DFT results

r2SCAN predicts that an O atom (bonded to 1 In, 1 Ga and 1 Zn at 1.80 to 2.10 Å) in non-crystalline InGaZnO4 formed by cooling at 270 kelvin per picosecond (non-defective cell, melt-quench realization 2) (remark: such values missed their lab check; a learned potential made the glass; the sign means little, as η is near 1) has a ¹⁷O quadrupole coupling C_Q (eQV_zz/h) of 4.47 MHz and a quadrupolar asymmetry parameter η_Q of 0.98.
r2SCAN predicts that an O atom (bonded to 3 In and 1 Ga at 1.88 to 2.36 Å) in amorphous In-Ga-O with In:Ga = 1:1 (non-defective cell, melt-quench realization 3) (remark: such values missed their lab check; a learned potential made the glass) has a ¹⁷O quadrupole coupling C_Q (eQV_zz/h) of -2.16 MHz and a quadrupolar asymmetry parameter η_Q of 0.37.
HSE06 on r²SCAN geometries gives an O atom (bonded to 2 In and 2 Zn; 3.21 Å from the defect) at an O vacancy holding one H (charge +1; as H on metal; the missing O was bonded to 2 In and 2 Zn; nearest metals Zn at 2.0 Å, In at 2.3 Å, Zn at 2.4 Å, In at 2.5 Å and Zn at 2.9 Å) in amorphous In-Ga-Zn oxide (In:Ga:Zn = 5:1:6) (remark: such values missed their lab check; a learned potential made the glass) a ¹⁷O quadrupole coupling C_Q (eQV_zz/h) of 3.12 MHz.
r²SCAN with semicore states predicts that an O atom (bonded to 2 In and 2 Zn at 2.01 to 2.21 Å) in amorphous In-Ga-Zn oxide (In:Ga:Zn = 3:1:1) (defect-free, quenched sample 2) (remark: such values missed their lab check; a learned potential made the glass) has a ¹⁷O quadrupole coupling C_Q (eQV_zz/h) of -2.37 MHz.
r2SCAN predicts that an O atom (bonded to 2 In, 1 Ga and 1 Zn; to 2 In and 1 Ga without the defect; 2.58 Å from the defect) at interstitial H (charge -1; as H on metal; nearest metals Zn at 1.6 Å, Ga at 2.2 Å, Zn at 2.7 Å, Ga at 2.9 Å and In at 3.0 Å) in amorphous In-Ga-Zn oxide (In:Ga:Zn = 1:3:2) (remark: such values missed their lab check; a learned potential made the glass; usually not the lowest form at this charge) has a ¹⁷O quadrupole coupling C_Q (eQV_zz/h) of 2.98 MHz and a quadrupolar asymmetry parameter η_Q of 0.45.
LAK on r²SCAN geometries gives an O atom (bonded to 2 In, 1 Ga and 1 Zn; 3.03 Å from the defect) at interstitial H (charge -1; as H on metal; nearest metals In at 1.8 Å, Ga at 2.3 Å, Ga at 2.7 Å, Zn at 2.8 Å and Zn at 3.0 Å) in a-InGaZnO (In:Ga:Zn = 4:2:3) (remark: such values missed their lab check; a learned potential made the glass; usually not the lowest form at this charge) a ¹⁷O quadrupole coupling C_Q (eQV_zz/h) of 2.03 MHz.
r2SCAN gives an O atom (bonded to 1 In, 1 Ga and 1 Zn; 3.79 Å from the defect) at an O vacancy holding one H (charge +1; as H on metal; the missing O was bonded to 4 In; nearest metals In at 2.0 Å, In at 2.1 Å, In at 2.2 Å, In at 2.8 Å and In at 3.7 Å) in a-InGaZnO (In:Ga:Zn = 4:1:1) (remark: such values missed their lab check; a learned potential made the glass) a ¹⁷O quadrupole coupling C_Q (eQV_zz/h) of 4.48 MHz and a quadrupolar asymmetry parameter η_Q of 0.46.
r2SCAN predicts that an O atom (bonded to 2 In and 2 Zn; 2.39 Å from the defect) at an O vacancy (charge 0; the missing O was bonded to 2 In, 1 Ga and 1 Zn; nearest metals Zn at 1.4 Å, In at 2.3 Å, In at 2.4 Å, Ga at 2.4 Å and Zn at 3.5 Å) in a-InGaZnO (In:Ga:Zn = 2:1:1) (remark: such values missed their lab check; a learned potential made the glass; it may ionize in a larger cell) has a ¹⁷O quadrupole coupling C_Q (eQV_zz/h) of -2.39 MHz and a quadrupolar asymmetry parameter η_Q of 0.33.